| crystal | symmetry | case | functional | strain energy Es [meV per atom] | average in-plane stress (tensile positive) [GPa] |
|---|---|---|---|---|---|
| SnGeSe₂ | #166 | under biaxial strain of +3% in the (11-20) plane, other dimensions fixed | PET-OMat-S (machine-learned potential) | 15.98 | 3.165 |
| Pb4HfZrSn2O12 | Amm2 | -1% biaxial strain in the (100) plane | PET-OMAD-S (machine-learned potential) | 2.451 | -2.885 |